Calculated properties

According to strained cells' stresses (r²SCAN+rVV10), Nb2SiTe4 [P21/c] (temperature: 600, bands: hse06, carriers: electrons, doping: 19) has a longitudinal modulus M passed to AMSET of 73 GPa.
At the phonons at Γ and the response to a field (r²SCAN) level, Mg$_3$ZnO$_4$ [Pm$\bar{3}$m, #221] shows a relative permittivity ε$_r$ (static, AMSET input) of 12.3 and an effective energy of the polar optical phonons of 80 meV.
At the HSE06 level, BeAl$_2$S$_4$ [Fd$\bar{3}$m, #227] (temperature: 300) shows a c-axis κ$_l$ at room temperature obtained by solving the BTE at the HSE06 level of 15.33 W/(m K).
At the r2SCAN level, NdAl(BO3)2 [#148] shows a mean atomic volume of 10.3 Å^3/atom.
According to r²SCAN+U, Mg$_6$MnO$_8$ [Fm$\bar{3}$m, #225] has a shear modulus of 114 GPa and a tensile modulus of 274 GPa.
At the isotropic Eliashberg theory in r²SCAN level, dimolybdenum boride [I4/m, #87] (spin-orbit: if heavy) shows a superconducting transition temperature from isotropic Eliashberg theory of 8.4 K. Measurements on Mo2B (I4/mcm) find a superconducting temperature of 4.74 K.
At the HSE06 level, ferruccite (sodium fluoborate) [Cmcm, #63] shows a computed direct band gap of 10.61 eV.
According to HSE06, BePtS$_2$ [P$\bar{4}$m2, #115] (temperature: 300) has a maximum directional lattice thermal conductivity κ$_{lat}$ at room temperature (BTE with HSE06 force constants) of 69.64 W/(m K), an average isotopically pure lattice thermal conductivity at room temperature (BTE, HSE06) of 54.79 W/(m K), a four-phonon scattering fraction for heat-carrying phonons at room temperature (BTE, HSE06) of 5.0 %, a phonon mean free path at 50% cumulative lattice thermal conductivity at room temperature (BTE, HSE06) of 161.7 nm, an aa component of the lattice thermal conductivity tensor at room temperature (phonon Boltzmann equation, DFT-HSE06) of 69.64 W/(m K) and a κ$_L$ along b at room temperature (BTE, HSE06) of 69.64 W/(m K).
At the HSE06 level, Li$_4$Al$_4$Ti$_2$Nb$_4$WO$_{25}$ [P1, #1] shows a computed E$_g$ of 2.63 eV.
According to r2SCAN, V$_3$Ru$_5$CuGe [R$\bar{3}$m, #166] has a formation energy per atom of -0.34 eV atom⁻¹.
At the r2SCAN level, BaReOsB$_2$ [I$\bar{4}$m2, #119] shows a magnetic moment per atom of 0.00 μB/atom.
At the r²SCAN+U level, Pb$_2$CoTeO$_6$ [P2$_1$/c, #14] shows a computed E$_g$ of 2.58 eV.